Q: What does PBEsol give for tetragonal manganese arsenide (Mn2As) (P4/nmm)?
A: The net magnetic moment μ is 1.62 Bohr magnetons per atom.

Task: estimate the PBEsol result for Ba2LaRuO6 (R-3) (+0.75% biaxial strain in the (0001) plane) (remark: not the ground state).
Answer: net magnetic moment μ 0.30 Bohr magnetons per atom

Q: What does PBEsol+SOC give for tetragonal Cr-Ni compound CrNi5 (P4/mmm)?
A: The net magnetic moment μ is 0.34 Bohr magnetons per atom.

Q: What does optB86b-vdW+SOC give for tetragonal manganese platinum germanide (Mn2PtGe) (P4/mmm) ([100] axis strained uniaxially by -3.6%)?
A: The net magnetic moment μ is 1.51 Bohr magnetons per atom.